## Y2HfRh2 (P4/mbm)
MACE-MPA-0 (machine-learned potential) results
E_form: -0.7 eV per atom

## CdS (cadmium(II) sulfide) (R3m), (11-20)-oriented surface, slab thickness = 4.1 Å
PBEsol results
electron affinity χ: 3.8 eV
observed: CdS (P63mc): electron affinity = 4.5 eV (approximate value)

## Cu17In2 (R-3m), Ni_Cu (14-fold site), 1/34 substitution
r²SCAN+rVV10 results
remark: doubtful: it includes the strain energy of another functional's geometry
energy of substitution: 0.1 eV

## NiAu2CuSn2 (Immm)
r2SCAN results
cell parameter a: 3.961 angstrom
cell length b: 4.191 angstrom
lattice parameter c: 12.75 angstrom
mass density: 11.83 g cm⁻³
average nearest-neighbor distance: 2.678 angstrom
closest atom–atom distance: 2.625 angstrom

## La3Co(100) surface (Pnma), slab thickness = 3.5 Å
SOGGA results
work function φ: 2.6 eV

## AgGaSeTe (I212121), Sn substituting for Ga, 1 in 8
HSE06 results
computed widest DOS gap near the Fermi level EF: 0.716 eV
computed ε(lowest unoccupied) − ε(highest occupied): 0.000 eV

## Sr2Au5Al5 (Pmmm), Pd_Au (next to 6 Al), 1/10 substitution
r2SCAN results
energy of substitution: -0.5 eV

## LaNiCuGa(11-20) surface (R3m), slab thickness = 10.5 Å
PBEsol results
density of states N(E) averaged over approximately EF ± 0.2 eV: 0.828 states/eV per atom

## Zn2In3AlO8 (R-3m), Al_In^{×}, calculated in a cell of 28 atoms
r²SCAN+D3(BJ)-ATM results
computed widest DOS gap near the Fermi level EF: 2.344 eV
computed ε(lowest unoccupied) − ε(highest occupied): 2.344 eV

## CaLaPt4Sn2 (P-6m2), In_Sn, 1/8 substitution
HISS results
density of states N(E) averaged over approximately EF ± 0.4 eV: 0.396 states/eV per atom

## Nb3Mo3Al2C4 (P3m1), V_Mo^{×} (site 1 of 3), calculated in a cell of 48 atoms
r2SCAN results
average outward displacement of the defect's nearest neighbors: -0.065 angstrom
largest displacement of a host atom: 0.098 angstrom

## Hf2ZrSnS8 (C2/m)
LDA results
mh* (harmonic average over directions): 0.752 mₑ

## 2H-tantalum(IV) sulfide (P6_3/mmc)
r²SCAN+D3(BJ) results
cell parameter a: 3.318 angstrom
lattice parameter c: 12.11 angstrom
observed: a = 3.314 Å (hexagonal)

## ZrNb3Al2C2 (P3m1)
PBEsol results
bulk modulus B0: 168 GPa

## SnGe (P-4m2), Sb_Ge (next to 2 Ge and 2 Sn), 1/16 substitution
PBEsol results
density of states N(E) averaged over approximately EF ± 0.4 eV: 0.165 states/eV per atom

## ZrNi4In (F-43m), Cd substituting for In, 1 in 4
HSE06 results
energy of substitution: 0.2 eV